Computed values

At the r²SCAN+rVV10 level, C(100) (Fd$\bar{3}$m)/SnF$_4$(001) (I4/mmm) shows a minimum distance across the interface d$_{min}$ of 2.56 Å.

At the r²SCAN+rVV10 level, Ti$_2$AlN(0001) (P6$_3$/mmc)/LaAlO$_3$(110) (Pm$\bar{3}$m) shows a minimum distance across the interface d$_{min}$ of 2.07 Å and an interface dipole of 1.90 eV.

At the r²SCAN+rVV10 level, scandium monosilicide (010) [Cmcm]/cesium hexachloroplatinate (111) [Fm-3m] shows a minimum distance across the interface d$_{min}$ of 2.45 Å and an interface dipole of -3.17 eV.

According to r²SCAN+rVV10, P4/mmm TaRu(101) on Fmmm Rb2P3(011) has a minimum distance across the interface d$_{min}$ of 2.39 Å and an interface dipole of 2.45 eV.

At the r²SCAN+rVV10 level, P6/mmm ThNi2(10-11) on Pnnm RuAs2(010) shows a minimum distance across the interface d$_{min}$ of 2.28 Å and an interface dipole of -1.63 eV.

At the r²SCAN+rVV10 level, ZrTe$_5$(010) (Cmcm)/InSe(0001) (P6$_3$/mmc) shows a minimum distance across the interface d$_{min}$ of 3.78 Å and an interface dipole of -0.11 eV.

At the r²SCAN+rVV10 level, Ti$_5$Si$_3$(10$\bar{1}$0) (P6$_3$/mcm)/GaF$_3$(01$\bar{1}$2) (R$\bar{3}$c) shows a minimum distance across the interface d$_{min}$ of 1.98 Å and an interface dipole of -2.75 eV.

According to r²SCAN+rVV10, Ag$_3$Sn(100) (Pmmn)/BN(110) (F$\bar{4}$3m) has a minimum distance across the interface d$_{min}$ of 2.89 Å and an interface dipole of 0.38 eV.